{"compound": "CaAg2S2", "space_group": "P-3m1", "method": "AFQMC", "cohesive energy [eV atom⁻¹]": 3.694}
{"compound": "K3H2Cl", "space_group": "P-3m1", "method": "AFQMC", "cohesive energy [eV atom⁻¹]": 2.352}